compound; symmetry; system; theory; remark; result
Fe2Mn3Pt; P-3m1; biaxially strained by -3.6% in the (0001) plane; revTPSS; -; net magnetic moment μ 1.8 Bohr magnetons per atom
Fe3Ge2; R-3m; 120° spin structure; PBEsol; -; computed bandgap energy 0.0 eV
Ba5Sb2OS; P4/mmm; -; LDA; -; computed direct gap Eg,dir 0.470 eV
TiNiCu2; P21/m; -; HSE06; -; computed bandgap energy 0.0 eV
bismuth diselenide (BiSe2); P-1; external pressure of 4 GPa; r2SCAN+D3(BJ); -; computed direct gap Eg,dir 0.661 eV
BaCrF6; Fm-3m; -; SCAN; -; "D(E) averaged from about 0.2 eV below to about 0.2 eV above EF 1.007 states/eV per atom; spin polarization P close to the Fermi level 100 %; highest spin moment of any atom 1.979 Bohr magnetons"
GaSF; P3m1; at 1 GPa; rVV10; -; volume 19 Å³/atom
HfGaIr2; Fm-3m; -; HSE03; doubtful: the cell is unstable against strain in DFT; "elastic constant C11 -46.67 GPa; elastic constant C12 372.1 GPa; elastic constant C44 76.95 GPa"
YFeIn5; P4/mmm; -; rSCAN; not the ground state; net magnetic moment μ 0.3 Bohr magnetons per atom
zirconium molybdate (ZrMo2O8); C2/m; -; rev-vdW-DF2; -; directionally averaged hole effective mass (harmonic mean) 2.400 m_0
V6GaRh; Pm-3; -; PBEsol; -; heat of formation -0.3 eV per atom
Au4Ga3Sb; I4/mmm; -; PBEsol; -; heat of formation -0.1 eV per atom
IrCo2AgAl4; C2; -; MACE-MPA-0 (machine-learned potential); -; "S-wave velocity of the polycrystalline material 2.650 km s⁻¹; Debye temperature ΘD from the average sound velocity 374.1 K"
FePtNi14; Amm2; -2.25% biaxial strain in the (100) plane, other dimensions held; r2SCAN; -; "D(E) averaged from about 0.4 eV below to about 0.4 eV above EF 1.027 states/eV per atom; spin polarization P close to the Fermi level -73.38 %; highest spin moment of any atom 3.130 Bohr magnetons; strain energy per atom 19.81 meV atom⁻¹; average in-plane stress (σxx + σyy)/2 (tensile > 0) -13.49 GPa"
Al2B3N5; I-4m2; -; B3LYP; -; computed direct gap Eg,dir 5.345 eV
La3Au3AsP2H3; R3; -; TASK; -; directionally averaged hole effective mass (harmonic mean) 0.234 m_0
In4Sn4SbAs3; P-43m; -; BEEF-vdW; doubtful; D(E) averaged from about 0.4 eV below to about 0.4 eV above EF 0.350 states/eV per atom
Ba2HfSe4; P21/m; -; LDA; -; computed bandgap energy 2.0 eV
LiAlTiSe4; I-4; -; CAM-B3LYP; -; "strong-absorption onset (α = 10 μm⁻¹) 5.678 eV; R(589 nm) 12.64 %; n at 589 nm 2.103; extinction coefficient κ (λ = 589 nm) 0.000; n at 193 nm 2.882; extinction coefficient κ (λ = 193 nm) 0.867"
KTlBa2Br6; R3; -; HSE06; -; "strong-absorption onset (α = 10 μm⁻¹) 5.418 eV; R(589 nm) 7.071 %; n at 589 nm 1.724; extinction coefficient κ (λ = 589 nm) 0.000; n at 193 nm 2.275; extinction coefficient κ (λ = 193 nm) 0.724"
α-LiNbWO6; -; -; r2SCAN; -; heat of formation -2.6 eV per atom
RbSbF4; C2; -; r2SCAN; doubtful: two programs disagree under PBEsol; lattice parameter along the a axis 7.802 Å
Ba2BiCl; R-3m; -; r2SCAN; -; K0 21 GPa
Sc2MoO6; I-42m; -; evGW0@r2SCAN; -; computed direct gap Eg,dir 5.504 eV